r2SCAN+rVV10 gives a two-dimensional structure of rucklidgeite (PbBi2Te4) [R-3m] (2 ML) an ionization energy of 5.3 eV. DFT (r2SCAN) gives a sheet of PbCl2 an ionization energy of 7.6 eV. HSE06@PBE predicts that the gamma-lithium metaborate(110) surface (6.0 Å thick film) has an ionization energy of 7.8 eV. RPBE gives the sodium zinc antimonide(100) surface [P4/nmm] (8.8 Å thick film) an ionization energy of 3.1 eV. Experiment gives GaSe (phase not stated) an ionisation energy of 5.4 eV. HSE06@PBE gives a sheet of delta-GaSe [P63mc] (3 layers) an ionization energy of 5.7 eV. DFT (PBEsol) predicts that the MgSnO2(010) surface [P21/m] (3.5 Å thick film) has an ionization energy of 4.8 eV. HSE06@PBE predicts that the (110) surface of chalcopyrite MgSiN2 [I-42d] (6.5 Å film) has an ionization energy of 6.2 eV. rev-vdW-DF2 predicts that a sheet of GeSb2S2Te2 [R3m] (1 layer) (remark: doubtful) has an ionization energy of 6.3 eV.